Within PBEsol on HSE06 geometries, the Al-S pair (Al_Ge–S_Ge) in diamond-cubic Ge (Fd-3m) (at the measured lattice, charge 0, spin 1/2, about C3v symmetry, nucleus: Ge with 4 Ge at 2.45 to 2.46 Å, 9.78 Å from the atom with the most spin, mean of 3 alike) (remark: the cell is far too small for this state; sensitive to the k-mesh) is found to have a net spin on the atom (in its Voronoi cell) of 0.005 electrons.

Within HSE06//r²SCAN+rVV10, AlN(10-10) whose top Al and N atoms carry one NH2 and one H respectively, after Br has displaced 6.5 NH2 per nm² (0.93 nm² supercell) is found to have a highest occupied level of the slab's upper half (relative to vacuum) of -6.67 eV and a lowest unoccupied level of the slab's upper half (relative to vacuum) of -2.76 eV.